Computed values

Calculations on the Nb-Ru compound Nb2Ru [P-3m1] (at the lattice parameters of Hf2Ru) with DFT (LDA) yield a density of states within about 0.2 eV of the Fermi level of 0.566 states/eV per atom. Calculations on In2SnGeAs2 [P1] with DFT (LDA) yield a density of states within about 0.2 eV of the Fermi level of 0.223 states/eV per atom. Calculations on the Ba-Pd-Al compound BaPd2Al [P63/mmc] with DFT (LDA) yield a density of states within about 0.2 eV of the Fermi level of 0.476 states/eV per atom. With WC, we obtain for ScNiC2 [P4/nmm] a density of states within about 0.2 eV of the Fermi level of 0.426 states/eV per atom. Calculations on the Ta-Fe-Co-Cu compound Ta2FeCoCu4 [Cmmm] with DFT (PBEsol) yield a density of states within about 0.2 eV of the Fermi level of 0.479 states/eV per atom, a shear modulus (Hill average) of 50.57 GPa, a Young's modulus (Hill average) of 140.8 GPa, a Poisson's ratio (Hill average) of 0.392, a longitudinal speed of sound in a polycrystal of 4.835 km/s and a transverse speed of sound in a polycrystal of 2.035 km/s. With optB88-vdW, we obtain for the Ru-Ir compound Ru2Ir [P63/mmc] a density of states within about 0.2 eV of the Fermi level of 0.814 states/eV per atom. Calculations on the In-Zn compound In7Zn2 [P-31m] with hybrid DFT (HSE06) (remark: doubtful) yield a density of states within about 0.2 eV of the Fermi level of 0.313 states/eV per atom. With DFT (PBEsol), we obtain for TiVMo2O6 [R3] (+3.6% biaxial strain in the (0001) plane) (remark: doubtful: it relaxed to a cell whose proportions differ from the given one's by over 8%) a density of states within about 0.2 eV of the Fermi level of 0.485 states/eV per atom, a spin polarisation near the Fermi level of -44.33 %, a largest spin moment on one atom of 1.183 μB, an energy relative to the unstrained cell of 16.88 meV/atom and a mean in-plane stress, positive in tension of 6.942 GPa. Calculations on CaInGe (calcium indium germanide) [P3m1] (at the lattice parameters of BaInGe) with DFT (r2SCAN) yield a density of states within about 0.2 eV of the Fermi level of 0.498 states/eV per atom, a mean Fermi velocity of 5.142 10⁵ m/s, a Drude plasma energy (mean over directions) of 3.576 eV, a Drude plasma energy (in the basal plane) of 3.378 eV, a Drude plasma energy (along c) of 3.944 eV and a resistivity times mean free path, ρλ (mean over directions) of 22.17 10⁻¹⁶ Ω m². With DFT (PBEsol), we obtain for AlGa3N2Sb2 [P3m1] a density of states within about 0.2 eV of the Fermi level of 0.356 states/eV per atom. With LDA (VWN), we obtain for the Nb-Ti-Al compound NbTiAl [Imma] (at the lattice parameters of NbVAl) a density of states within about 0.2 eV of the Fermi level of 0.931 states/eV per atom. With LAK, we obtain for TiPt6Pd [P4/mmm] a density of states within about 0.2 eV of the Fermi level of 0.842 states/eV per atom. Calculations on the Au-Pt compound AuPt [Pmmn] with DFT (r2SCAN) yield a density of states within about 0.2 eV of the Fermi level of 0.940 states/eV per atom and a mean Fermi velocity of 3.714 10⁵ m/s. With DFT (r2SCAN), we obtain for the Au-Li compound AuLi4 [I4/mmm] (at the lattice parameters of AuMg4) a density of states within about 0.2 eV of the Fermi level of 0.351 states/eV per atom. With optB86b-vdW, we obtain for ZrNi2P2 (zirconium nickel phosphide) [I4/mmm] (biaxial ε∥ = +1%, (100) plane) a density of states within about 0.2 eV of the Fermi level of 0.432 states/eV per atom, an energy relative to the unstrained cell of 2.554 meV/atom and a mean in-plane stress, positive in tension of 2.967 GPa. With vdW-DF-C09, we obtain for the Mo-Ag compound MoAg [Amm2] a density of states within about 0.2 eV of the Fermi level of 0.660 states/eV per atom. With SCAN, we obtain for BaAs2 (barium arsenide) [P21/m] (at the lattice parameters of CaAs2) (remark: doubtful: a control may not isolate what it is meant to, or may not be quite as described) a density of states within about 0.2 eV of the Fermi level of 0.144 states/eV per atom. With DFT (PBEsol), we obtain for the Mg-Pd-Sn compound Mg2Pd3Sn [P-3m1] a density of states within about 0.2 eV of the Fermi level of 0.349 states/eV per atom, a shear modulus (Hill average) of 36.43 GPa, a Young's modulus (Hill average) of 99.32 GPa, an elastic constant C11 of 194.0 GPa, an elastic constant C12 of 91.84 GPa and an elastic constant C13 of 74.55 GPa. With HSEsol, we obtain for the Nb-In compound NbIn2 [P4/mmm] a density of states within about 0.2 eV of the Fermi level of 0.267 states/eV per atom, a mean Fermi velocity of 7.722 10⁵ m/s, a shear modulus (Hill average) of 34.19 GPa, a Young's modulus (Hill average) of 93.08 GPa, an elastic constant C11 of 227.2 GPa and an elastic constant C12 of 37.62 GPa. Calculations on Hf4CoAg [P4/mmm] with DFT (PBEsol) yield a density of states within about 0.2 eV of the Fermi level of 0.616 states/eV per atom, a spin polarisation near the Fermi level of -12.51 %, a shear modulus (Hill average) of 59.66 GPa, a Young's modulus (Hill average) of 155.9 GPa, an elastic constant C11 of 227.1 GPa and an elastic constant C12 of 81.81 GPa. Calculations on AgSbSn [Amm2] with DFT (r2SCAN) yield a density of states within about 0.2 eV of the Fermi level of 0.372 states/eV per atom, a mean Fermi velocity of 9.866 10⁵ m/s, a Drude plasma energy (mean over directions) of 7.204 eV and a resistivity times mean free path, ρλ (mean over directions) of 11.71 10⁻¹⁶ Ω m². With DFT (r2SCAN), we obtain for BaMgAg2Au [Imm2] a density of states within about 0.2 eV of the Fermi level of 0.439 states/eV per atom. With PBEsol+D3(BJ), we obtain for CuAg [I41/amd] a density of states within about 0.2 eV of the Fermi level of 0.287 states/eV per atom and a mean Fermi velocity of 11.38 10⁵ m/s. Calculations on BaIn2O2 (barium indium oxide) [I41/amd] with mTASK yield a density of states within about 0.2 eV of the Fermi level of 0.497 states/eV per atom.